First-principles data

Task: estimate the SevenNet-0+D3(BJ) (machine-learned potential) result for trigonal AlAsInP (P3m1, trigonal) (+1% biaxial strain in the (0001) plane).
Answer: mean atomic volume 24 Å3/atom

Task: estimate the SCAN result for trigonal AlAsGaN (P3m1, trigonal).
Answer: mean atomic volume 17 Å3/atom

Task: estimate the DFT (LDA) result for monoclinic Ge4SiSn5 (Cm, monoclinic).
Answer: mean atomic volume 27 Å3/atom

Q: What does DFT-PBE give for hexagonal Bi4CMn6 (P6_3/mmc, hexagonal)?
A: The mean atomic volume is 19 Å3/atom.

Task: estimate the DFT-PBEsol result for CsCl-type CuY.
Answer: mean atomic volume 20 Å3/atom

Task: estimate the PET-OMAD-S (machine-learned potential) result for rhombohedral AgCl5Li4 (R-3m, rhombohedral) (+1% uniaxial strain along [11-20]).
Answer: mean atomic volume 17 Å3/atom

Task: estimate the r2SCAN+D3(BJ) result for trigonal C3Ge4Si5 (P3m1, trigonal) (at 6 GPa).
Answer: mean atomic volume 16 Å3/atom

Q: What does DFT-PBE give for trigonal CHfN5V5 (P3m1, trigonal)?
A: The mean atomic volume is 9 Å3/atom.